DFT results

PET-OMat-S (machine-learned potential) gives BaPt$_{2}$P (I4$_{1}$/amd) (+3% (110) biaxial strain) a total energy per atom referenced to zero strain of 12.86 meV/atom and an average of the two in-plane principal stresses (tension taken as positive) of 2.618 GPa.

GFN1-xTB (tight binding) gives NbW$_{3}$Se$_{7}$Te (P3m1) (ε_[1$\bar{1}$00] = +1.5%, uniaxial) a calculated energy band gap of 0.0 eV.

PBEsol predicts that Hf$_{3}$ZrO$_{8}$ (R$\bar{3}$m) (at 15 GPa) has a volume per atom of 10 Å3/atom.

HSE06+D3 predicts that WMo3Se8 (P-6m2) (-3% biaxial strain in the (0001) plane, other dimensions held) has an average nearest-neighbor distance ⟨d$_{NN}$⟩ of 2.489 angstrom, a minimum first-shell coordination distance d$_{min}$ of Mo of 2.487 angstrom and a largest Mo–ligand distance in the first coordination shell of 2.487 angstrom.

r2SCAN50 predicts that Li$_{2}$UO$_{4}$ (Cmmm) has a calculated energy band gap of 7.7 eV.

LDA predicts that Ba$_{3}$SrO$_{4}$ (Cmmm) has a volume per atom of 19 Å3/atom.

WC gives Zn$_{6}$SSe$_{2}$Te$_{3}$ (Pm) a calculated energy band gap of 0.9 eV.

r2SCAN+SOC gives Mo6IrRh (Pm-3) a volume per atom of 15 Å3/atom.

PBEsol predicts that H$_{4}$CrO$_{2}$Cl$_{2}$ (C2/m) (FM configuration) has a magnetic moment of 0.4 Bohr magnetons per atom.

PBEsol predicts that MgAl$_{2}$PbO$_{6}$ (R3) (fixed MgAl$_{2}$GeO$_{6}$ cell) has a calculated energy band gap of 1.7 eV.

OFR2 predicts that MoCoIrGe (F$\bar{4}$3m) has a volume per atom of 13 Å3/atom.

PBEsol gives MnFePtNi$_{5}$ (Amm2) a formation energy from the elements of -0.1 eV/atom.